## [Ag(C3H4N2)2]⁺(aq), linear, singlet, ligand bound by 2 ring N, protonated at ring N ×2; ligand, in any protonation state: imidazole
ωB97M-V/SMD//B3LYP-D4 with no outer waters results
HOMO eigenvalue: -9.291 eV
lowest unoccupied molecular orbital (LUMO) energy (state may be diffuse): 0.878 eV
solvation energy from a continuum solvent model: -196.5 kJ/mol
dipole moment relative to the centre of mass: 3.84 D

## aqueous [Zr(C6H5O7)(OH)2(H2O)2]⁻, capped octahedral, singlet, ligand bound by 1 alcohol O and 2 carboxyl O, protonated at carboxyl O; ligand, in any protonation state: citrate
ωB97M-V/SMD//B3LYP-D4 with no outer waters results
HOMO eigenvalue: -9.634 eV
lowest unoccupied molecular orbital (LUMO) energy (state may be diffuse): 0.680 eV
solvation energy from a continuum solvent model: -360.9 kJ/mol
dipole moment relative to the centre of mass: 16.01 D